DFT results

DFT (r2SCAN) gives trigonal LiAuTe2 [P3m1, No. 156] an average DOS within approximately ±0.2 eV of the Fermi level of 0.596 states/eV per atom, an average band velocity magnitude at E_F of 5.144 10⁵ m/s, a ħω_p (directional average) of 3.956 eV, a Drude plasma frequency for light polarized in the basal plane of 4.774 eV, a c-axis Drude plasma frequency of 1.173 eV and a ρ_0λ averaged over transport directions of 17.87 10⁻¹⁶ Ω m². DFT (LDA) gives tetragonal LaGa6 [P4/mmm, No. 123] an average DOS within approximately ±0.2 eV of the Fermi level of 0.217 states/eV per atom. rMS-RPBEl gives cubic NbC [Pm-3m, No. 221] an average DOS within approximately ±0.2 eV of the Fermi level of 1.012 states/eV per atom. AM05 predicts that tetragonal SrIr2As2 [I4/mmm, No. 139] (on the lattice of SrNi2As2) (remark: doubtful: it relaxed to a cell whose proportions differ from the given one's by over 8%) has an average DOS within approximately ±0.2 eV of the Fermi level of 0.760 states/eV per atom. DFT (r2SCAN) predicts that tetragonal SrPdAl3 [I4mm, No. 107] (+3.38% shear strain between [001] and [110]) has an average DOS within approximately ±0.2 eV of the Fermi level of 0.415 states/eV per atom, a strain energy per atom of 3.100 meV atom⁻¹ and a τ of 1.449 GPa. DFT (PBEsol) predicts that BaAgIn2 [R3m] has an average DOS within approximately ±0.2 eV of the Fermi level of 0.504 states/eV per atom, an average band velocity magnitude at E_F of 5.617 10⁵ m/s, a Hill-averaged shear modulus G_H of 17.89 GPa, an E_VRH of 46.78 GPa, a stiffness matrix element C11 of 76.41 GPa and a stiffness matrix element C12 of 38.41 GPa. MS-B86bl gives Ag3Sn [Pmm2] (remark: doubtful: it relaxed to a cell whose proportions differ from the given one's by over 8%) an average DOS within approximately ±0.2 eV of the Fermi level of 0.298 states/eV per atom and an average band velocity magnitude at E_F of 9.734 10⁵ m/s. DFT (LDA) predicts that monoclinic Rh2CoNi [C2/m, No. 12] has an average DOS within approximately ±0.2 eV of the Fermi level of 1.617 states/eV per atom, an average band velocity magnitude at E_F of 3.012 10⁵ m/s, an electron spin polarization in an energy window around E_F of -10.34 % and a maximum site-projected spin moment of 1.675 μ_B. HISS gives orthorhombic Ga2NSb [Pmc21, No. 26] (-2.4% uniaxial strain along [100]) an average DOS within approximately ±0.2 eV of the Fermi level of 0.117 states/eV per atom, a strain energy per atom of 4.181 meV atom⁻¹ and a σ (uniaxial, tension positive) of -2.786 GPa. hybrid DFT (HSE06) predicts that tetragonal Zr4AlSn [I422, No. 97] has an average DOS within approximately ±0.2 eV of the Fermi level of 0.541 states/eV per atom. TPSS predicts that cubic ZrNiCu4 [F-43m, No. 216] (on the lattice of ZrAuCu4) has an average DOS within approximately ±0.2 eV of the Fermi level of 0.452 states/eV per atom. DFT (PBEsol) gives cubic IrCuAl2 [Fm-3m, No. 225] an average DOS within approximately ±0.2 eV of the Fermi level of 0.362 states/eV per atom, an average band velocity magnitude at E_F of 8.128 10⁵ m/s, a Hill-averaged shear modulus G_H of 50.81 GPa, an E_VRH of 139.7 GPa, a stiffness matrix element C11 of 204.1 GPa and a stiffness matrix element C12 of 175.6 GPa. DFT (LDA) gives rhombohedral Mg2NiCu3 [R-3m, No. 166] (on the lattice of Mg2IrCu3) an average DOS within approximately ±0.2 eV of the Fermi level of 0.325 states/eV per atom. DFT (PBEsol) predicts that NiS2 [Pnnm] (on the lattice of NiSe2) has an average DOS within approximately ±0.2 eV of the Fermi level of 0.840 states/eV per atom. DFT (PBEsol) gives AlZn3 [R-3m] (+1.5% biaxial strain in the (0001) plane) an average DOS within approximately ±0.2 eV of the Fermi level of 0.286 states/eV per atom and an average band velocity magnitude at E_F of 13.93 10⁵ m/s. DFT (PBEsol) gives NbTiMo4 [P3m1] (remark: doubtful: the average over energy may be far from the value at the Fermi level itself, and can even change the other way) an average DOS within approximately ±0.2 eV of the Fermi level of 0.701 states/eV per atom.